First-principles data

When the gas-phase dissociative electron attachment e⁻ + PMe2Ph → PMe2⁻ + Ph is calculated with r2SCAN-D4//ωB97X-D3(BJ) (remark: not checked against measurements), the thermochemical threshold E_th(0 K) is 2.82 eV.
We ran PBE0-D3(BJ)//ωB97X-D3(BJ) on the gas-phase dissociative electron attachment e⁻ + WOI2 → WOI + I⁻ (remark: not checked against measurements) and found that its thermochemical threshold E_th(0 K) is 0.42 eV.
When the gas-phase dissociative electron attachment e⁻ + P2 → P⁻ + P (parent molecule: diphosphorus) is calculated with PBE0-D3(BJ)//ωB97X-D3(BJ) (remark: not checked against measurements), the thermochemical threshold E_th(0 K) is 4.04 eV.
We ran B2GP-PLYP-D3(BJ)//ωB97X-D3(BJ) on the gas-phase dissociative electron attachment e⁻ + TiCpMe2 → TiMe2 + Cp⁻ (remark: not checked against measurements) and found that its thermochemical threshold E_th(0 K) is 2.42 eV.